Simulation summary

[LDA] chalcopyrite ZnGeP2: largest normal-mode wavenumber at the simulation cell's Brillouin-zone center = 393.3 1/cm
[PET-OMat-S (machine-learned potential)] In2AlP2As in I-4m2: largest normal-mode wavenumber at the simulation cell's Brillouin-zone center = 385.8 1/cm